First-principles data

Within r2SCAN meta-GGA, orthorhombic Y6C4Te (space group Cmcm) is found to have a permittivity at 633 nm (ε1) of 6.0 and a permittivity at 633 nm (ε2) of 11.
Within r2SCAN meta-GGA, tetragonal La2Ni3ZnSn4 (space group P-4m2) is found to have a permittivity at 633 nm (ε1) of 2.6 and a permittivity at 633 nm (ε2) of 15.
tetragonal ZnAl4 (space group I4/m) was studied in r2SCAN meta-GGA, where its permittivity at 633 nm (ε1) equals -45 and its permittivity at 633 nm (ε2) equals 42.
Within r2SCAN meta-GGA, MgPt3B (space group C2) is found to have a permittivity at 633 nm (ε1) of -1.1 and a permittivity at 633 nm (ε2) of 24.